Computed values

NaMgCuSi (Pmn21), (100) facet
functional: DFT-r2SCAN
work function: 2.92 eV